Computed values

formula, system, method, remark, Zn 1s XPS binding energy shift (initial-state approximation) referenced to the mean of all Zn sites in the defect-free film [eV], "Zn 1s BE shift (initial state only, same atom, defective minus pristine) [eV]"
a-InGaZnO₄ obtained at a quenching rate of 3 K ps⁻¹, "Zn atom (bonded to 4 O; to 5 O without the defect; 2.96 Å from the defect) at an O vacancy (charge +2; the missing O was bonded to 1 In, 1 Ga and 2 Zn; nearest metals Zn at 2.2 Å, In at 2.5 Å, Ga at 2.7 Å, Zn at 3.0 Å and In at 3.5 Å)", DFT-r2SCAN, "not checked against measurements; a learned potential made the glass; includes a lasting rearrangement of the glass; without the cell's charged background, about 0.2 eV higher per unit of positive charge; with the core hole its sign may differ", 0.13, 0.28